## Co2LaP2 (#129), (100) slab, slab thickness = 6.0 Å
PBEsol+DMFT results
maximum long-time d-shell magnetic moment in the paramagnetic phase: 0.554 μ_B
highest instantaneous on-site magnetic moment of the d electrons: 1.516 μ_B
effective mass enhancement: 1.532

## Zr2TiNbN4 (P4mm), C substituting for N (next to 4 Nb, 1 Ti and 1 Zr), 1 in 16
MS-PBEl results
remark: doubtful: it includes the strain energy of another functional's geometry
substitution energy E_sub: 0.63 eV

## IrRuSrSi2 (#119), (100) slab, slab thickness = 12.5 Å
DFT-LDA results
remark: doubtful: it includes the strain energy of another functional's geometry
γ_surf: 2.04 J m-2

## TiSbSe4, neutral antimony vacancy (VSb) in a sheet, 36 atoms per supercell
DFT (PBEsol) results
geometric thickness (center to center of the outermost atoms): 3.463 Å
average outward relaxation of the first-neighbor shell around the defect: -0.008 Å
maximum displacement of a host atom from its unrelaxed position: 0.573 Å